Calculated properties

| Formula | Space group | Case | Functional | E_vac − E_VBM [eV] | lab value |
|---|---|---|---|---|---|
| stishovite (SiO2) | P4_2/mnm | (110) surface, thickness t = 9.0 Å | LDA | 8.06 | SiO2 (amorphous): ionisation energy 9.4 eV |
| InGaSSe | P-3m1 | 2D slab, 2L | PBE+D3 | 5.85 | - |
| SrCl2 | Pnnm | (010) surface, 6.6 Å film | HSE06@PBE | 8.57 | - |
| Ga2AlAs3 | P3m1 | (11-20) surface, thickness t = 4.0 Å | LDA | 5.41 | - |